Calculated properties

At the transition-state theory on r²SCAN+rVV10 level, the reaction Cl* + H* → HCl(g) (recombinative desorption) at neighbouring atoms of two dimers in one row (Si-Cl and Si-H) on otherwise H-covered Si(001)-2×1, strained by −3.0% in its plane (2.22 nm² cell) (remark: this method missed its lab check on barriers; a state with two lone dangling bonds may have a lower, spin-polarized form; the products lie above the transition state; the saddle may be that of another motion) shows a lg(k/s⁻¹) at 400 °C of -8.5, a lg(k/s⁻¹) at 600 °C of -3.2, a lg(k/s⁻¹) at 800 °C of 0.1 and a lg(k/s⁻¹) at 1000 °C of 2.4.

According to transition-state theory on HSE06-D3(BJ)//r²SCAN+rVV10, the reaction O-H* + O-HfCl3* → (O)2HfCl2* + HCl (later ligand exchange; following O-H* + HfCl4 → O-HfCl3* + HCl; the grafted Hf is bonded to one O and one OH of the surface) on α-cristobalite SiO2(101) surface with a single-silanol density of 4.9 nm⁻² (1.63 nm² simulation cell) (remark: r2SCAN+rVV10 missed its lab check on barriers) has a lg(k/s⁻¹) at 100 °C of 5.2, a lg(k/s⁻¹) at 200 °C of 6.9, a lg(k/s⁻¹) at 300 °C of 7.9 and a lg(k/s⁻¹) at 400 °C of 8.7.